r2SCAN+U+rVV10 gives C3H3MnNaO6 [P2_13] a Na-site V_zz of 0.79 ×10²¹ V/m², an EFG asymmetry (Na) of 0.00, an absolute value of eQV_zz/h at the sodium nucleus of 1.99 MHz, a highest ν_NQR(Na) of 0.996 MHz, a Mn-site V_zz of 0.91 ×10²¹ V/m² and an EFG asymmetry (Mn) of 0.00.

r2SCAN meta-GGA gives La6CoSn2 [Fm-3m] a La-site V_zz of 13.4 ×10²¹ V/m², an EFG asymmetry (La) of 0.00, an absolute value of eQV_zz/h at the lanthanum nucleus of 66.6 MHz, a highest ν_NQR(La) of 14.3 MHz, a Co-site V_zz of 0.00 ×10²¹ V/m² and a Sn-site V_zz of 0.00 ×10²¹ V/m².

r2SCAN meta-GGA gives Al4Ga2Ba [Cmmm] a Ba-site V_zz of -0.64 ×10²¹ V/m², an EFG asymmetry (Ba) of 0.80, an absolute value of eQV_zz/h at the barium nucleus of 3.65 MHz, a highest ν_NQR(Ba) of 2.01 MHz, a Ga-site V_zz of 5.05 ×10²¹ V/m² and an EFG asymmetry (Ga) of 0.02.

r2SCAN meta-GGA gives ZnPdY [Pnma] an Y-site V_zz of 3.98 ×10²¹ V/m², an EFG asymmetry (Y) of 0.15, a Zn-site V_zz of -2.90 ×10²¹ V/m², an EFG asymmetry (Zn) of 0.21, an absolute value of eQV_zz/h at the zinc nucleus of 8.57 MHz and a highest ν_NQR(Zn) of 2.55 MHz.

r2SCAN+U predicts that V2MnBaK2O8 [P-3m1] has a V-site V_zz of -1.63 ×10²¹ V/m², an EFG asymmetry (V) of 0.00, an absolute value of eQV_zz/h at the vanadium nucleus of 2.05 MHz and a highest ν_NQR(V) of 0.440 MHz.

r2SCAN meta-GGA gives Zn2CdMgS4 [I-42m] a Mg-site V_zz of -0.70 ×10²¹ V/m², an EFG asymmetry (Mg) of 0.00, an absolute value of eQV_zz/h at the magnesium nucleus of 3.38 MHz, a highest ν_NQR(Mg) of 1.01 MHz, a Cd-site V_zz of -2.05 ×10²¹ V/m² and an EFG asymmetry (Cd) of 0.00.

r2SCAN meta-GGA predicts that AgCu6Pt5 [Cmmm] has an Ag-site V_zz of 6.08 ×10²¹ V/m² and an EFG asymmetry (Ag) of 0.29.

r2SCAN meta-GGA predicts that Na2OHI [P2_1/m] has an O-site V_zz of 13.0 ×10²¹ V/m², an EFG asymmetry (O) of 0.09, an absolute value of eQV_zz/h at the oxygen nucleus of 8.06 MHz, a highest ν_NQR(O) of 2.41 MHz, a H-site V_zz of 4.46 ×10²¹ V/m² and an EFG asymmetry (H) of 0.01.

r2SCAN meta-GGA predicts that BiPd2Ca8 [C2/m] has a Pd-site V_zz of -3.33 ×10²¹ V/m², an EFG asymmetry (Pd) of 0.26, an absolute value of eQV_zz/h at the palladium nucleus of 53.1 MHz, a highest ν_NQR(Pd) of 15.7 MHz, a Bi-site V_zz of 31.6 ×10²¹ V/m² and an EFG asymmetry (Bi) of 0.52.

r2SCAN meta-GGA gives Sn2Cu5Sc [P4/mmm] a Sc-site V_zz of 0.30 ×10²¹ V/m², an EFG asymmetry (Sc) of 0.00, an absolute value of eQV_zz/h at the scandium nucleus of 1.61 MHz and a highest ν_NQR(Sc) of 0.345 MHz.

r2SCAN meta-GGA predicts that Y2Au6Al [P-3m1] has an Al-site V_zz of -0.40 ×10²¹ V/m², an EFG asymmetry (Al) of 0.00, an absolute value of eQV_zz/h at the aluminum nucleus of 1.41 MHz and a highest ν_NQR(Al) of 0.423 MHz.

r2SCAN+U gives Na2CaMnAl2P2O10H2F4 [P-1] a H-site V_zz of 3.51 ×10²¹ V/m², an EFG asymmetry (H) of 0.08, an absolute value of eQV_zz/h at the hydrogen nucleus of 0.243 MHz, a highest ν_NQR(H) of 0.187 MHz, a P-site V_zz of 0.83 ×10²¹ V/m² and an EFG asymmetry (P) of 0.32.

r2SCAN+rVV10 predicts that Bi3In4Ca2 [C2/m] has a Ca-site V_zz of -0.80 ×10²¹ V/m², an EFG asymmetry (Ca) of 0.08, an absolute value of eQV_zz/h at the calcium nucleus of 0.784 MHz and a highest ν_NQR(Ca) of 0.168 MHz.

r2SCAN meta-GGA gives Ni14MnGe [P4/mmm] a Mn-site V_zz of -0.86 ×10²¹ V/m², an EFG asymmetry (Mn) of 0.00, an absolute value of eQV_zz/h at the manganese nucleus of 6.89 MHz and a highest ν_NQR(Mn) of 2.07 MHz.

r2SCAN meta-GGA gives SnScAuSeS2 [Cmcm] a Se-site V_zz of -13.0 ×10²¹ V/m², an EFG asymmetry (Se) of 0.11, a S-site V_zz of 10.2 ×10²¹ V/m², an EFG asymmetry (S) of 0.21, an absolute value of eQV_zz/h at the sulfur nucleus of 17.2 MHz and a highest ν_NQR(S) of 8.67 MHz.

r2SCAN+rVV10 gives K2GeOS2 [C2/m] a Ge-site V_zz of 9.81 ×10²¹ V/m², an EFG asymmetry (Ge) of 0.51, an absolute value of eQV_zz/h at the germanium nucleus of 46.5 MHz, a highest ν_NQR(Ge) of 7.59 MHz, an O-site V_zz of -9.34 ×10²¹ V/m² and an EFG asymmetry (O) of 0.85.

r2SCAN meta-GGA gives In5RuSc6 [Cmmm] a Ru-site V_zz of 3.78 ×10²¹ V/m², an EFG asymmetry (Ru) of 0.49, an absolute value of eQV_zz/h at the ruthenium nucleus of 42.0 MHz and a highest ν_NQR(Ru) of 12.1 MHz.

r2SCAN+rVV10 gives C20H16Br2CuN8S2 [P-1] a Cu-site V_zz of -3.34 ×10²¹ V/m², an EFG asymmetry (Cu) of 0.18, an absolute value of eQV_zz/h at the copper nucleus of 17.8 MHz, a highest ν_NQR(Cu) of 8.93 MHz, a S-site V_zz of 18.8 ×10²¹ V/m² and an EFG asymmetry (S) of 0.87.

r2SCAN meta-GGA gives NiSbAs [P2/m] a Sb-site V_zz of 12.1 ×10²¹ V/m², an EFG asymmetry (Sb) of 0.83, an absolute value of eQV_zz/h at the antimony nucleus of 158 MHz, a highest ν_NQR(Sb) of 43.1 MHz, an As-site V_zz of 7.91 ×10²¹ V/m² and an EFG asymmetry (As) of 0.52.

r2SCAN meta-GGA predicts that Sc2MgZrRh4 [R-3m] has a Sc-site V_zz of 0.22 ×10²¹ V/m², an EFG asymmetry (Sc) of 0.00, an absolute value of eQV_zz/h at the scandium nucleus of 1.16 MHz, a highest ν_NQR(Sc) of 0.249 MHz, a Mg-site V_zz of 0.06 ×10²¹ V/m² and an EFG asymmetry (Mg) of 0.00.

r2SCAN+rVV10 gives C16H12F4N2 [P2_1/c] a N-site V_zz of -9.59 ×10²¹ V/m², an EFG asymmetry (N) of 0.30, an absolute value of eQV_zz/h at the nitrogen nucleus of 4.74 MHz and a highest ν_NQR(N) of 3.91 MHz.

r2SCAN meta-GGA gives TiAgIn2 [P4/mmm] an In-site V_zz of -0.87 ×10²¹ V/m², an EFG asymmetry (In) of 0.12, an absolute value of eQV_zz/h at the indium nucleus of 16.3 MHz and a highest ν_NQR(In) of 2.72 MHz.

r2SCAN+U+rVV10 gives CdCl2-type NiO2 a Ni-site V_zz of -2.06 ×10²¹ V/m², an EFG asymmetry (Ni) of 0.00, an absolute value of eQV_zz/h at the nickel nucleus of 8.06 MHz, a highest ν_NQR(Ni) of 4.03 MHz, an O-site V_zz of -4.03 ×10²¹ V/m² and an EFG asymmetry (O) of 0.00.

r2SCAN meta-GGA predicts that SrB5O7F3 [Cmc2_1] has a Sr-site V_zz of 3.18 ×10²¹ V/m², an EFG asymmetry (Sr) of 0.01, an absolute value of eQV_zz/h at the strontium nucleus of 23.5 MHz and a highest ν_NQR(Sr) of 3.91 MHz.

r2SCAN meta-GGA gives ZrNi6Sn [P4/mmm] a Zr-site V_zz of 2.27 ×10²¹ V/m², an EFG asymmetry (Zr) of 0.00, an absolute value of eQV_zz/h at the zirconium nucleus of 9.65 MHz, a highest ν_NQR(Zr) of 2.90 MHz, a Sn-site V_zz of 0.35 ×10²¹ V/m² and an EFG asymmetry (Sn) of 0.00.

r2SCAN meta-GGA gives NbZrB4 [Immm] a Zr-site V_zz of 4.31 ×10²¹ V/m², an EFG asymmetry (Zr) of 0.15, an absolute value of eQV_zz/h at the zirconium nucleus of 18.4 MHz, a highest ν_NQR(Zr) of 5.48 MHz, a Nb-site V_zz of 4.55 ×10²¹ V/m² and an EFG asymmetry (Nb) of 0.10.

r2SCAN meta-GGA predicts that AuCuLa2 [Amm2] has a Cu-site V_zz of 3.47 ×10²¹ V/m², an EFG asymmetry (Cu) of 0.03, an absolute value of eQV_zz/h at the copper nucleus of 18.5 MHz and a highest ν_NQR(Cu) of 9.23 MHz.

r2SCAN meta-GGA gives La5NiAu2 [Pbam] a Ni-site V_zz of -9.97 ×10²¹ V/m², an EFG asymmetry (Ni) of 0.41, an absolute value of eQV_zz/h at the nickel nucleus of 39.0 MHz and a highest ν_NQR(Ni) of 20.1 MHz.

r2SCAN meta-GGA predicts that PdSrP [P6_3/mmc] has a Sr-site V_zz of -3.11 ×10²¹ V/m², an EFG asymmetry (Sr) of 0.00, an absolute value of eQV_zz/h at the strontium nucleus of 22.9 MHz, a highest ν_NQR(Sr) of 3.82 MHz, a P-site V_zz of -4.84 ×10²¹ V/m² and an EFG asymmetry (P) of 0.00.

r2SCAN meta-GGA predicts that Ni5P [C2/m] has a P-site V_zz of 1.75 ×10²¹ V/m² and an EFG asymmetry (P) of 0.70.

r2SCAN meta-GGA gives La3NiSn [P63/mmc] a La-site V_zz of 4.17 ×10²¹ V/m², an EFG asymmetry (La) of 0.84, an absolute value of eQV_zz/h at the lanthanum nucleus of 20.8 MHz, a highest ν_NQR(La) of 4.12 MHz, a Ni-site V_zz of -1.44 ×10²¹ V/m² and an EFG asymmetry (Ni) of 0.00.

r2SCAN meta-GGA gives Ru5FeNb4 [C2/m] a Fe-site V_zz of 2.39 ×10²¹ V/m² and an EFG asymmetry (Fe) of 0.65.